- HBr/GaN(10-10) (3.0 molecules nm⁻² adsorbed on the clean surface), removal of one surface atom as NH3(g), cell area 0.99 nm²: r²SCAN+rVV10 (remark: not checked against measurements; an upper bound) E_removal (easiest site found, any ligands from the surface) 5.86 eV
- initially unpassivated rhodium (111) surface with bromine adsorbed to an areal density of 4.0 atoms/nm², removal of one surface atom as RhBr3(g), cell area 0.75 nm²: rev-vdW-DF2//r²SCAN+rVV10 (remark: not checked against measurements; an upper bound; its electronic state is in doubt; r2SCAN+rVV10's magnetism here may be an artefact) E_removal (easiest site found, any ligands from the surface) 8.25 eV